First-principles data

An O atom (neighbours Ga at 1.83 Å (which has 4 O), Zn at 1.90 Å (3 O), In at 2.08 Å (6 O); 2.93 Å from the defect) at an O vacancy (charge 0; the missing O was bonded to 2 Ga and 2 Zn; nearest metals Ga at 1.5 Å, Ga at 1.6 Å, Zn at 2.5 Å, Zn at 3.3 Å and Zn at 3.6 Å) in amorphous InGaZnO4 of low density (5.24 g/cm³) (1 eV broadening, energy scale calibrated to ZnO's measured peak) was studied in r2SCAN with a full core hole (remark: such values missed their lab check; a learned potential made the glass), where its onset energy of the oxygen K-edge NEXAFS spectrum at the 0.25 Mb level equals 531.71 eV, its center of gravity of the O K-edge absorption from 528 to 548 eV equals 538.64 eV, its oxygen K-edge absorption peak energy (1st of 2 peaks) equals 534.3 eV and its energy of the 2nd of 2 peaks in the O K-edge XANES equals 538.0 eV.
Within r2SCAN+rVV10, the band of the antisymmetric C-H stretch of CH3 bonded to N (the higher in wavenumber of 2 such; 5 modes per cell) at the reacting site after the step O-SiMe3* + Sn(NMe2)4 → O-Sn(NMe2)3* + SiMe3(NMe2) (earlier: SiMe3(NMe2) binds at O-H and loses NMe2 as HNMe2) on Q³ α-cristobalite SiO₂(101) surface (4.9 SiOH nm⁻²) (computational cell 1.6 nm² in area) (remark: the product may have lower forms) is found to have a bond length averaged over the stretching bonds of 1.092 angstrom and a longitudinal Cartesian force constant between the bonded atoms of 30.1 eV/Å².
Be on In's site next to P on In's site in zinc-blende InP in F-43m (charge +1, Cs symmetry, local vibrational mode: the 9th highest of 14 found about its light atoms, mostly of atoms other than the defect's Be and P, in a phonon gap) was studied in r2SCAN meta-GGA (remark: further local modes may be missing; the cell may be too small), where its fractional contribution to the mode kinetic energy from one P neighbor 2.28 Å from the defect's P equals 0.20, its squared amplitude of the normalized mass-weighted eigenvector on a P atom 2.29 Å from the defect Be equals 0.16, its fraction of the mode's kinetic energy on one P atom 2.27 Å from the defect P (larger fraction of 2 such atoms) equals 0.12, its fractional contribution to the mode kinetic energy from one P neighbor 2.29 Å from the defect's P equals 0.10, its fraction of the mode's kinetic energy on a P atom 2.27 Å from the defect P (smaller fraction of 2 such atoms) equals 0.10 and its greater of the fractional contributions to the mode kinetic energy from the 2 P neighbours 2.22 Å away from the Be of the defect equals 0.06.
Within r2SCAN meta-GGA, Nb on Zr's site in monoclinic ZrO2 in P21/c (net spin 1 μB at charge 0 and 2 μB at charge -1) (remark: the host also self-traps holes; such energies were too low in their lab check) is found to have an Eem^vert (h⁺ capture, initial q = -1) of 2.97 eV.
the reaction (CH3)2NNH2* → N(CH3)2* + NH2* on Ru(0001) precovered with 1.3 dmbd per nm² (1.59 nm² cell, dmbd: 2,3-dimethylbutadiene) was studied in RPBE//rev-vdW-DF2, where its barrier height from the adsorbed reactant to the transition state equals 0.41 eV.
Within LAK with a full core hole on r2SCAN geometries, an O atom (neighbours In at 2.11 Å (which has 6 O), In at 2.13 Å (5 O), In at 2.23 Å (5 O), In at 2.25 Å (6 O)) in amorphous In-Ga oxide (In:Ga = 2:1) (defect-free, quenched sample 5, 1 eV broadening, energy scale calibrated to ZnO's measured peak) (remark: such values missed their lab check; a learned potential made the glass) is found to have an onset energy of the oxygen K-edge NEXAFS spectrum at the 0.25 Mb level of 531.64 eV, a center of gravity of the O K-edge absorption from 528 to 548 eV of 538.51 eV, an oxygen K-edge absorption peak energy (1st of 2 peaks) of 533.2 eV and an energy of the 2nd of 2 peaks in the O K-edge XANES of 539.7 eV.
gas-phase TiF₄(PH₃) fragmenting into TiF₃(PH₃) and atomic fluorine was studied in CCSD(T)//ωB97X-D3(BJ) (remark: not checked against measurements; some of this molecule's thresholds have a large triples correction), where its ΔE_diss(0 K) equals 5.56 eV.
A surface Al atom (bonded to 9 Al, and to Ta of the adsorbate; 0.1 Å below the adsorbate-free surface's top heavy atom; one of 2 alike) beside the adsorbed product of the step TaCl5 → TaCl4* + Cl* on bare Al(111) surface (at a coverage of 0.91/nm²) was studied in RPBE ΔSCF on r2SCAN+rVV10 geometries (remark: its lab check passed, but had no case like this; the product may have lower forms), where its Al 2p3/2 binding energy (referenced to the Fermi level, calibrated to one measured line) equals 72.44 eV and its Al 2p3/2 core-level shift with respect to the substrate line equals -0.21 eV.